DFT results

an O vacancy with added 2 H near the interface of amorphous Al2O3 on amorphous InGa3Zn2O8, 1.1 Å into the amorphous InGa3Zn2O8 from interface 1 by r2SCAN (remark: one site in one model; shallow levels aren't counted; the passivant doesn't stay bonded at the defect; includes a wider rearrangement of the stack) → stable charge state at the a-InGa3Zn2O8 VBM 4 e, charge state of lowest formation energy at the conduction band minimum of amorphous InGa3Zn2O8 2 e
O vacancy with added NH near the a-HfO2/a-InGa3Zn2O8 interface, 0.7 Å into the a-InGa3Zn2O8 from interface 1 by HISS (remark: one site in one model; shallow levels aren't counted; the passivant doesn't stay bonded at the defect; includes a wider rearrangement of the stack) → stable charge state at the a-InGa3Zn2O8 VBM 4 e, charge state of lowest formation energy at the conduction band minimum of amorphous InGa3Zn2O8 0.00 e